* (10-1)-oriented Ge5Te6 surface in C2/m, terminated by Ge5Te6 over Ge5Te6: r2SCAN+rVV10 E_vac − EF 4.94 eV
* (10-10)-oriented InRhU surface in P-62m, terminated by half a layer of InRhU over In: r²SCAN E_vac − EF 3.43 eV
* C2H7N4NaO2 in Pnma, (110) surface, ending in 2 H (out of H4N4) over H, HO (out of NaCHO2), C (out of CHN2), half a plane of H, HN2 (out of CHN2), NaCO (out of NaCHO2), H2N4 (out of H4N4) and H, from the bulk band edges: r2SCAN+rVV10 VBM depth below vacuum 6.71 eV
* (10-10)-oriented NSn3Zr5 surface in P6_3/mcm, terminated by Sn over Zr: r²SCAN surface energy σ 1.47 J/m²